DFT results

According to r2SCAN+rVV10, a shorted capacitor of wurtzite AlN (0001) between NiO2-ended LaNiO3(001) electrodes (8 cation planes thick, cubic perovskite LaNiO3 strained to fit the film, single domain, at the interface that the polarization points away from) (remark: not checked against measurements; an electrode reconstructed; an interface reacted) has an areal density of N-N bonds of 2.4 per nm², a shortest length of N-N bonds of 1.11 Å and a mean length of N-N bonds of 1.11 Å.